Formula & Space group & Functional & Remark & Energy of mixing ΔE$_{mix}$ (reference states: BeZnTe$_{2}$ and BeZnS$_{2}$, both in space group Pmn21) [meV atom⁻¹] \\
\hline
monoclinic BeZnTeS & #6 & WC & doubtful: it includes the strain energy of another functional's geometry & 78.93 \\